Within DFT-r2SCAN, the (0001) surface of Zr8O3N9 [R-3] is found to have an E_surf of 1.27 J/m2.
K2B3C13 [P6/mmm] (compare: mixture) was studied in RPBE against the same mixture relaxed again, where its RPBE energy relative to the mixture of competing phases equals 29 meV per atom.